According to DFT-HSE06, the nitrogen-nitrogen pair (N_{O}–N_{O}) in monoclinic ZrO2 (P2_1/c) (charge +2, spin 1, on the O site with 3 Zr at a mean 2.09 Å and the O site with 3 Zr at a mean 2.09 Å, about C1 symmetry, nucleus: Zr with 6 O at 2.08 to 2.26 Å and 1 N at 2.29 Å, 3.04 Å from the atom with the most spin) (remark: the ground state is unsure; the isotropic part is numerically unsure by about 3 MHz; the isotropic part lacks core polarization) has a smallest-magnitude principal value of the ⁹¹Zr hyperfine tensor of -19.0 MHz, a ⁹¹Zr hyperfine interaction tensor eigenvalue of second-largest magnitude of -19.4 MHz and a largest-magnitude principal value of the ⁹¹Zr hyperfine tensor of -29.0 MHz.